DFT results

gaseous NiO by PBE0-D3(BJ) => distance from the Ni center to the coordinated O atom 1.597 Å, IAO partial charge of the central Ni atom 0.70 e, q(Ni) from Bader analysis, central atom 0.69 e